Calculated properties

PBEsol on HSE06 geometries predicts that Ge on La's site next to a vacancy of O in hexagonal La2O3 (P-3m1) (charge 0, spin 1/2, on the O site with 4 La at a mean 2.39 Å, about Cs symmetry, nucleus: O with 4 La at 2.32 to 2.57 Å, part of the defect, 3.39 Å from the atom with the most spin) (remark: this charge is never the stable one) has a Fermi contact hyperfine coupling a_iso of ¹⁷O of -4.70 MHz, a ¹⁷O anisotropic HFCC A_aniso (A∥ = A_iso + 2A_aniso) of -1.99 MHz, a ¹⁷O quadrupole coupling constant of -1.41 MHz and a spin density integrated over the atom's Voronoi cell of 0.025 electrons.